At the DD-PBE0 on HSE06 geometries level, F at an interstitial site complexed with H at an interstitial site (F_i–H_i) in quartz (silica) (No. 154) (charge -1, spin 1/2, about C1 symmetry, nucleus: Si with 4 O at 1.66 to 1.72 Å and 1 F at 1.70 Å, 2.18 Å from the atom with the most spin) (remark: this charge is never the stable one; the isotropic part lacks core polarization) shows an isotropic ²⁹Si hyperfine coupling a of 18.6 MHz and an axial ²⁹Si hyperfine coupling b (A∥ = a + 2b) of -0.95 MHz.

At the r2SCAN on HSE06 geometries level, a Ge-vacancy complex (Ge_Si–Va_Si) in diamond cubic silicon (No. 227) (charge -1, spin 3/2, about C3v symmetry, nucleus: Si with 4 Si at 2.36 to 2.37 Å, 6.54 Å from the atom with the most spin, mean of 3 alike) (remark: the ground state is unsure; the isotropic part lacks core polarization) shows an isotropic ²⁹Si hyperfine coupling a of -7.07 MHz and an axial ²⁹Si hyperfine coupling b (A∥ = a + 2b) of -1.24 MHz.

According to r2SCAN on HSE06 geometries, substitutional Ge on the Si site complexed with H at an interstitial site (Ge_Si–H_i) in 4H-silicon carbide (4H polytype, charge 0, spin 1/2, on the quasi-cubic site of Si, about Cs symmetry, nucleus: Si with 4 C at 1.89 to 1.91 Å and 1 H at 1.93 Å, 1.93 Å from the atom with the most spin) (remark: this charge is never the stable one; the isotropic part lacks core polarization) has an isotropic ²⁹Si hyperfine coupling a of -32.6 MHz and an axial ²⁹Si hyperfine coupling b (A∥ = a + 2b) of 1.11 MHz.

According to HSE06, substitutional Ti on the Si site complexed with a vacant N site (Ti_Si–Va_N) in β-silicon nitride (charge 0, spin 1/2, on the N site with 3 Si at a mean 1.73 Å, about Cs symmetry, nucleus: Si with 3 N at 1.73 to 1.77 Å, 2.66 Å from the atom with the most spin) (remark: the isotropic part lacks core polarization) has an isotropic ²⁹Si hyperfine coupling a of -115 MHz and an axial ²⁹Si hyperfine coupling b (A∥ = a + 2b) of -11.5 MHz.